Simulation summary

TASK predicts that interstitial H near the interface of SiO2 on Si(001) (model 2) (0.4 Å into the Si from interface 2, bonded to 2 Si at charge +1, bonded to 1 Si at charge -1) (remark: one site in one model; a metastable level in HSE06; the same calculation in HSE06 missed its lab check) has a transition level above valence band of Si (0/-1) of 0.53 eV.

hybrid DFT (HSE06) gives a near-interfacial V_Si center in a Si$_4$O$_5$N$_2$-on-Si(001) stack (site with 4 bonded Si neighbours, 5.0 Å into Si from interface 2) (remark: one site in one model; the defect moves or rebonds away from this site; a nearby site is lower; a lower state of another sort isn't counted; this method missed its lab check) a transition level above valence band of Si (0/-1) of 0.57 eV, a transition level below conduction band of Si (0/-1) of 0.56 eV, a transition level above valence band of amorphous Si4O5N2 (0/-1) of 2.76 eV and a transition level below conduction band of amorphous Si4O5N2 (0/-1) of 3.24 eV.

hybrid DFT (HSE06) predicts that N-vacancy defect near the interface between Si$_3$N$_4$ and Si(001) (a-Si$_3$N$_4$ side, 3.2 Å from interface 1, site with 3 Si nearest neighbors) (remark: one site in one model; the defect moves or rebonds away from this site; this method missed its lab check) has a transition level above valence band of Si (+1/-1) of 0.56 eV, a transition level below conduction band of Si (+1/-1) of 0.56 eV, a transition level above valence band of amorphous Si3N4 (+1/-1) of 2.00 eV and a transition level below conduction band of amorphous Si3N4 (+1/-1) of 2.44 eV.

hybrid DFT (HSE06) predicts that a Si dangling bond (backed by two Si and one O) near the interface of La-doped HfO2/SiO2 on Si(001) (0.4 Å into the Si from interface 4, the lower (001) face of Si against SiO2) (remark: one site in one model; this method failed its lab check) has a transition level above valence band of Si (+1/0) of 0.26 eV and a transition level above valence band of Si (0/-1) of 1.13 eV.

HISS gives H interstitial close to the Si(001)/Al$_2$O$_3$ interface (0.2 Å into the Si from interface 2, the lower (001) face of Si against Al2O3, bonded to 1 O at charge +1, bonded to 1 Si at charge -1) (remark: one site in one model; not converged with the cell's size; its depth differs with its charge; the same calculation in HSE06 missed its lab check) a transition level above valence band of Si (+1/-1) of 0.81 eV.

TASK gives an O vacancy near the interface of Hf0.5Zr0.5O2/SiO2 on Si(001) (2.6 Å into the amorphous SiO2 from interface 3, the second interface of SiO2 with Hf0.5Zr0.5O2, at a site bonded to 1 Hf + 1 Si) (remark: one site in one model; the same calculation in HSE06 missed its lab check) a transition level above valence band of Si (+2/+1) of 0.06 eV and a transition level above valence band of Si (+1/0) of 0.17 eV.

hybrid DFT (HSE06) predicts that H interstitial close to the Si(001)/HfO$_2$ interface (0.9 Å into the Si from interface 1, the upper (001) face of Si against HfO2, bonded to 1 O at charge +1, bonded to 1 Si at charge -1) (remark: one site in one model; one charge is only metastable; this method missed its lab check) has a transition level above valence band of Si (0/-1) of -0.19 eV, a transition level below conduction band of Si (0/-1) of 1.32 eV, a transition level above valence band of amorphous HfO2 (0/-1) of 1.99 eV and a transition level below conduction band of amorphous HfO2 (0/-1) of 3.57 eV.